Calculations on Mn on Ga's site in wurtzite GaN (space group P63mc) (charge +1, spin 3/2, about Cs symmetry, nucleus: Mn with 4 N at 1.87 to 1.91 Å, part of the defect and with the most spin) with PBEsol on HSE06 geometries yield a spin density integrated over the atom's Voronoi cell of 2.699 electrons.
Calculations on a Mg-on-Hf substitution complexed with a F-on-O substitution in ZrHfO4 (space group No. 7) (polar orthorhombic phase, Hf and Zr in alternate (001) planes, charge 0, spin 1/2, on the O site with 1 Hf and 2 Zr at a mean 2.11 Å, about C1 symmetry, nucleus: O with 2 Zr at 2.05 to 2.15 Å and 1 Hf at 2.13 Å, 2.78 Å from the atom with the most spin) with HSE (remark: this charge is never the stable one) yield a ¹⁷O isotropic hyperfine coupling constant of -5.33 MHz, an anisotropic ¹⁷O hyperfine coupling constant b (A∥ = a + 2b) of -3.96 MHz, an oxygen-17 quadrupole coupling constant (QCC) of 2.19 MHz, a quadrupolar asymmetry parameter ηQ of 0.70, a spin density integrated over the atom's Voronoi cell of 0.020 electrons and a s-orbital spin population in the atom's PAW sphere of 0.001 electrons.
With LAK on r2SCAN geometries, we obtain for a Ga atom (bonded to 4 O; 3.47 Å from the defect) at interstitial H (charge -1; as H on metal; nearest metals Zn at 1.7 Å, In at 1.9 Å, Zn at 2.9 Å, Zn at 3.4 Å and Ga at 3.5 Å) in amorphous In-Ga-Zn oxide (In:Ga:Zn = 2:1:3) (remark: such values missed their lab check; a learned potential made the glass; usually not the lowest form at this charge; includes a lasting rearrangement of the glass) a ⁷¹Ga quadrupolar coupling constant C_Q of -8.6 MHz.
With RPBE on r2SCAN+rVV10 geometries, we obtain for a shorted thin-film capacitor of wurtzite-structured ZnO(0001) with N-terminated TiN(111) as top and bottom electrodes (monodomain film 8 cation layers thick, rock-salt-type TiN strained into registry with it) (remark: the same calculation in HSE06 missed its lab check; an electrode reconstructed; an interface reacted; a band edge may be pinned at the Fermi level) an n-type Schottky barrier with polarisation pointing away from the interface of 0.53 eV, a Schottky barrier for electrons ΦBn (P toward the contact) of 0.23 eV, a hole injection barrier at the electrode from which the polarization points away of 0.38 eV and a hole Schottky barrier height with polarization pointing toward the interface of 0.69 eV.